First-principles data

r2SCAN+rVV10 gives a free-standing (001) slab of nonpolar orthorhombic (Pbcn) HfO₂ with 4 cation layers (pristine surface, indexed using lattice parameters 4.9, 5.7 and 5.2 Å) (remark: not checked against measurements) an average surface M–O_2c bond length of 1.96 angstrom, a mean QTAIM charge of surface O with 2 nearest-neighbour cations of -1.26 e, an average surface M–O_3c bond length of 2.13 angstrom and a mean QTAIM charge of surface O with 3 nearest-neighbour cations of -1.36 e.

r2SCAN+rVV10 gives a free-standing (201) slab of antipolar orthorhombic (Pbca) ZrO₂ with 8 cation layers (3 adsorbed H₂O per face per 75 Å² surface unit cell, indices based on a 10.1 × 5.3 × 5.1 Å unit cell) (remark: not checked against measurements) an average surface M–O_2c bond length of 2.03 angstrom, a mean QTAIM charge of surface O with 2 nearest-neighbour cations of -1.30 e, an average surface M–O_3c bond length of 2.12 angstrom, a mean QTAIM charge of surface O with 3 nearest-neighbour cations of -1.31 e, a mean metal–ligand bond length of surface OH species attached to 1 metal centre of 2.07 angstrom and an average Bader charge of surface OH bonded to 1 cation of -0.68 e.

r2SCAN+rVV10 predicts that a free-standing (111) slab of polar orthorhombic (Pca21) Hf₀.₅Zr₀.₅O₂ with 6 cation layers (polar axis along c, alternating Hf/Zr layers, 2 OH⁻ added to the positive face and 2 H⁺ to the negative face per 1×2 cell (91 Å²)) (remark: not checked against measurements) has a mean cation–O bond length for 2-coordinate O on the negatively polarized surface of 2.00 angstrom, a mean Bader charge qB of oxygen with 2 cation neighbours at the negatively polarised face of -1.27 e, a mean cation–O bond length for 3-coordinate O on the negatively polarized surface of 2.15 angstrom, a mean Bader charge qB of oxygen with 3 cation neighbours at the negatively polarised face of -1.34 e, a mean cation–O bond length for 4-coordinate O on the negatively polarized surface of 2.18 angstrom and a mean Bader charge qB of oxygen with 4 cation neighbours at the negatively polarised face of -1.33 e.